DFT results

At the r²SCAN level, hexagonal AlN (aluminum nitride) (P63mc) (wurtzite structure, in tension along [10-11], other stresses relaxed) shows a volumetric strain at a tensile strain of 1% of 0.5 %, a volumetric strain at a tensile strain of 2.5% of 1.3 %, a volumetric strain at a tensile strain of 5% of 2.7 %, a volumetric strain at a tensile strain of 7.5% of 4.0 %, a volumetric strain at a tensile strain of 10% of 5.3 % and a volumetric strain at a tensile strain of 12.5% of 6.7 %.
According to HSE06, the (N_O–Cu_i) defect complex in α-quartz silica (P3221) (charge +1, spin 1/2, about C1 symmetry, nucleus: O with 2 Si at 1.63 to 1.67 Å and 1 Cu at 2.31 Å, 2.31 Å from the atom with the most spin) has an a_iso(¹⁷O) of -27.7 MHz, an anisotropic part b of the ¹⁷O hyperfine interaction (A∥ = a_iso + 2b) of -7.60 MHz, an eQV_zz/h at the ¹⁷O nucleus of -4.73 MHz, a quadrupole asymmetry parameter of 0.63, a net unpaired spin inside the atomic Voronoi polyhedron of 0.038 electrons and a s-projected spin magnetization within the atom's PAW sphere of 0.003 electrons.
According to r²SCAN+rVV10, the reaction SiH3CH3(g) → SiH2CH3* + H* (dissociative adsorption) at neighbouring atoms of two dimers in one row (bare Si and bare Si) on bare silicon (001) wafer surface, 2×1 reconstructed (2.36 nm² cell) (remark: this method missed its lab check on barriers; a state with two lone dangling bonds may have a lower, spin-polarized form) has an activation barrier from the adsorbed state of 0.51 eV, an energy of the transition state above the separated reactants of -0.10 eV, an activation energy of the reverse reaction of 2.09 eV and an Ea,overall (largest energy increase from any state to a later one) of 0.51 eV.
According to r²SCAN+rVV10, a proton bound to O at the 180° domain wall on (100) in tetragonal BaTiO3 (with a and b clamped to SrTiO3, charge +1, defect at (0.5, 0, 0.5) of the non-polar parent's cell, one defect per 65 Å² of wall) has a shortest bond length of H at its most favorable position at the domain wall of 0.97 Å, a Bader partial charge of the hydrogen atom at its most favorable site at the domain wall of 0.55 e, a shortest H bond length in the preferred domain of 0.97 Å and a Bader charge of H in its preferred domain of 0.55 e.
According to r²SCAN on r²SCAN+rVV10 geometries, reacted ZrCp(NMe2)3 (split into C9H17N2Zr (on Mo and O) and C2H6N (on Mo)) on O(2×1)/Mo(110) with threefold-hollow adsorption at θ_O = 0.5 (coverage 0.89 per nm²) (remark: other products may be lower) has an adsorbate-modified work function of 3.51 eV.
According to CCSD(T)//ωB97X-D3(BJ), the ionizing electron–Ni(NH3) collision yielding NH3⁺ + Ni + 2e in the gas phase (remark: not checked against measurements; a ground state's spin is unsure) has a thermochemical onset at 0 K of 10.93 eV.
According to DD-RSH-CAM, Fe_Al in corundum (alumina) (remark: a charge may not be stable; a further charge may be stable; this method missed its lab check) has a lowest thermodynamically stable charge state of -2 e.
At the transition-state theory on RPBE with r²SCAN+rVV10's prefactor level, Ru/Nb(100) (single adatom) (remark: the same calculation in r2SCAN+rVV10 missed its lab check on barriers; the prefactor is assumed, and may be tenfold off) shows a kex per path, adatom ↔ surface atom (T = 25 °C) of 7.9e-18 s⁻¹, a kex per path, adatom ↔ surface atom (T = 100 °C) of 7.3e-12 s⁻¹, a kex per path, adatom ↔ surface atom (T = 250 °C) of 4.6e-05 s⁻¹ and a kex per path, adatom ↔ surface atom (T = 400 °C) of 0.27 s⁻¹.
At the r²SCAN+rVV10 level, a Si atom (in C3H7ClSi; bonded to C and Cl, and to 2 Co of the surface) of reacted Si(nPr)Cl3 (split into C3H7ClSi (on Co) and 2 × Cl (on Co)) on clean (0001) surface of cobalt (coverage 1.19 per nm²) (remark: other products may be lower) shows a d_Si-C of 1.87 Å, a d_Si-Cl of 2.18 Å, a distance from Si to the nearest surface Co atom of 2.15 Å, a Si-Co bond length to surface (max) of 2.34 Å and a height relative to the topmost heavy atom of the surface before adsorption of 1.9 Å.
At the ωB97X-D3(BJ) level, the reactant complex of the gas-phase reaction HfCl4 + SiH(OSiH3)3 → Hf(Si(OSiH3)3)Cl3 + HCl (singlet; second reactant: a molecular model of a hydride; surface modeled: silica) shows an entropy relative to the separated reactants at 298 K and 1 bar of -186.1 J/(mol K), a Hf–O bond length for the shorter additional bond between the two reactants of 2.31 Å, a MBO(Hf–O) for the shorter additional inter-reactant bond of 0.28, a Hf···O separation in the longer of the additional bonds joining the reactants of 2.32 Å, a MBO(Hf–O) for the longer additional inter-reactant bond of 0.28 and a Hirshfeld group charge Q of the atoms originating from the first reactant of -0.26 e.
According to harmonic transition-state theory on RPBE//rev-vdW-DF2, the reaction Ir(hfac)* + O* → Ir(CF3C(O)CC(CF3)O)* + OH* on Ir(211) (hfac: hexafluoroacetylacetonate) has a log10(kf/s⁻¹) at 200 °C, per site at unit coverages of 0.5, a log10(kf/s⁻¹) at 300 °C, per site at unit coverages of 2.8, a log10(kf/s⁻¹) at 400 °C, per site at unit coverages of 4.4 and a log10 kb (s⁻¹ per site, unit coverages) at 300 °C of 2.0.
At the r²SCAN level, an added carbon atom in amorphous WSi2 (in one cell, at the most stable site, with nearby atoms Si 1.87, Si 1.93, Si 1.98, Si 1.99, Si 1.99 Å away) (remark: a learned potential made the glass) shows a vibration frequency of the softest of the three carbon modes in a static host of 538 cm^-1, a ν2 of C (fixed host, ν1 ≤ ν2 ≤ ν3) of 566 cm^-1 and a C vib. freq. (highest of 3, fixed host) of 745 cm^-1.
According to HISS, O-vacancy defect in amorphous In2O3 (remark: a learned potential made the glass; not checked against measurements) has a standard deviation over samples of the barrier to long-range migration out of the deepest site, charge state +2 of 0.23 eV.
According to HSE06 on r²SCAN geometries, a Zn atom (bonded to 4 O at 1.84 to 2.03 Å) in reduced-density amorphous InGaZnO4 (ρ = 5.53 g cm⁻³) (defect-free, quenched sample 7) (remark: such values missed their lab check; a learned potential made the glass) has a ⁶⁷Zn C_Q of -31.7 MHz.
At the HSE06 (relaxed in HSE06) level, amorphous Ga2O3 with one O atom replaced by N (at an O site originally bonded to Ga at 1.82 Å, Ga at 1.84 Å, Ga at 1.89 Å, Fermi level at the conduction band minimum, against ½N2 and ½O2) (remark: a learned potential made the glass; not checked against measurements, and a related check on crystals missed; one site in one model) shows a formation energy at charge +1 of 5.69 eV, a formation energy at charge 0 of 4.71 eV and a formation energy at charge -1 of 3.23 eV.
According to r²SCAN+rVV10, polar orthorhombic (Pca21) HfO2 with Sb on 18.8% of the cation sites and compensating vacancies on 4.69% of the O sites (stress-free, one quasi-random Hf26Sb6O61 cell) has a mean Z* of Sb of 4.28 e, a mean Z* of Hf of 5.25 e and a mean Z* of O of -2.66 e.
At the r²SCAN level, wurtzite Al0.75Sc0.25N doped with 8.33% Y on the cation sites ((0001) film at -2% biaxial strain, one quasi-random Al32Sc12Y4N48 cell, single domain) (remark: not checked against measurements) shows a piezoelectric stress coefficient e33 of 1.79 C/m², a piezoelectric stress coefficient e31 of -0.76 C/m², a piezoelectric stress coefficient e15 of -0.45 C/m² and an effective piezoelectric stress coefficient e31,f of a clamped film of -1.64 C/m².
At the r²SCAN level, Ti-doped wurtzite Zn0.67Mg0.33O with Ti on 2.08% of cation sites and charge-compensating vacancies on 2.08% of cation sites (stress-free, one quasi-random Zn30Mg16TiO48 cell) (remark: not checked against measurements) shows a unit-cell edge length a of 3.258 Å and a lattice parameter c of 5.160 Å.
At the r²SCAN level, an In atom (bonded to 6 O at 2.14 to 2.40 Å) in amorphous oxide of In and Zn in the atomic ratio 1:3 (defect-free, quenched sample 2) (remark: such values missed their lab check, which had only other elements; a learned potential made the glass) shows a ¹¹⁵In quadrupolar coupling constant C_Q of 135 MHz and a η (EFG) of 0.77.
According to r²SCAN, hcp Ru (11-27)[1-100] symmetric tilt boundary (remark: this method missed its lab check) has a specific grain boundary energy of 2.16 J/m^2 and an area-normalised excess volume of 0.29 Å.
According to CCSD(T)//PBE0-D3(BJ), the gas-phase reaction Ag(EtCp) → Ag + EtCp (remark: not checked against measurements) has a reaction enthalpy for bond cleavage at 298 K of 147.5 kJ/mol.
At the PBEsol level, wurtzite Al0.75Sc0.25N co-doped with Hf on 4.17% of cation sites and C on 4.17% of anion sites (stress-free, one quasi-random Al34Sc12Hf2C2N46 cell) (remark: not checked against measurements) shows a unit-cell edge length a of 3.263 Å and a lattice parameter c of 4.963 Å.
At the harmonic transition-state theory on RPBE//rev-vdW-DF2 level, the surface reaction SiCl3F(a) → SiCl2F(a) + Cl(a) on the Si termination of hexagonal MoSi2(10-11) (remark: the reactant is unbound in this method, so this means little) shows a 200 °C forward rate constant, log10(k/s⁻¹) of 1.6, a 300 °C forward rate constant, log10(k/s⁻¹) of 3.4 and a 400 °C forward rate constant, log10(k/s⁻¹) of 4.7.
According to DD-RSH-CAM, B_O in monoclinic zirconia (on the 4e site with 3 Zr + 1 O neighbours at a mean 2.21 Å) has a distance between B and its nearest neighbor O in the -1 charge state of 1.50 Å, a B displacement from the ideal lattice site, charge state -1 of 1.26 Å, a distance between B and its nearest neighbor Zr in the -3 charge state of 2.17 Å and a B displacement from the ideal lattice site, charge state -3 of 1.01 Å.
At the optB88-vdW//r²SCAN+rVV10 level, a full inhibitor layer of HCOOH (bound by HCOOH → CHO2* + ½ H2) on bare tungsten(110) (1.48 nm² cell, 7.4 molecules per nm²) (remark: r2SCAN+rVV10 missed its lab check on layers' densities and losses; its electronic state is in doubt; the full layer is bonded otherwise than a lone molecule) shows an average ΔE of reaction per molecule of -2.12 eV and an energy change on re-adsorption of the most loosely bound inhibitor molecule of -1.26 eV.
According to LAK on r²SCAN geometries, an In atom (bonded to 5 O and 1 H; to 6 O without the defect; 2.00 Å from the defect) at interstitial H (charge -1; as H on metal; nearest metals Ga at 1.7 Å, In at 2.0 Å, Ga at 2.7 Å, In at 3.3 Å and In at 3.3 Å) in amorphous oxide of In and Ga in the atomic ratio 1:1 (remark: such values missed their lab check, which had only other elements; a learned potential made the glass; usually not the lowest form at this charge) has a ¹¹⁵In quadrupolar coupling constant C_Q of -333 MHz.
At the RPBE//rev-vdW-DF2 level, *SiCl3F → *SiCl3 + *F on the Co/Si-terminated CoSi(100) facet (remark: DFT didn't follow the whole path) shows a transition-state energy referenced to the vapour-phase reactant of 0.75 eV.
At the RPBE//rev-vdW-DF2 level, the cleavage reaction N2H4(a) → 2 NH2(a) on the CH2CHCH2-covered Rh(111) facet (2.0 CH2CHCH2 per square nanometre) (1.01 nm² cell) shows an activation energy from the adsorbed reactant of 0.46 eV, a reverse activation barrier from the separately adsorbed products of 1.68 eV and a change in apparent activation energy relative to the clean surface, both measured from the gas phase of 0.32 eV.
According to ωB97M-V/SMD//B3LYP-D4 with no outer waters and a literature proton hydration energy, the acid–base equilibrium C6H8N3O2⁻ ⇌ H⁺ + C6H7N3O2²⁻ in aqueous medium (ligand, in any protonation state: L-histidinate) (remark: this method missed its lab check; the method's mean absolute error on like measurements is 3.0 log units) has a pKa (25 °C) of 16.8 and a standard molar Gibbs energy of reaction at 25 °C of 95.8 kJ/mol.
According to DD-PBE0 on HSE06 geometries, the (Si_Ga–Vac_Ga) defect complex in GaN (gallium nitride) (charge 0, spin 1, about C1 symmetry, nucleus: Ga with 4 N at 1.93 to 1.95 Å, 1.93 Å from the atom with the most spin) (remark: the ground state is unsure) has a ⁶⁹Ga quadrupole coupling constant of 8.96 MHz and a net unpaired spin inside the atomic Voronoi polyhedron of -0.001 electrons.
According to r²SCAN, Gd-doped layered hexagonal AlN (8.33% of cation sites, layers held flat) (clamped to the wurtzite phase's (0001) plane at +1% biaxial strain, one quasi-random Al44Gd4N48 cell) (remark: not checked against measurements) has a unit-cell edge length a of 3.204 Å and a lattice parameter c of 4.517 Å.
According to ωB97M-V/C-PCM//B3LYP-D4 with no outer waters, the aqueous equilibrium [CoCl3(H2O)3]⁻ + Cl⁻ ⇌ [CoCl4]²⁻ + 3 H2O (remark: the same calculation in ωB97M-V/SMD missed its lab check) has a log stability constant (log₁₀ K) at 25 °C of 5.7.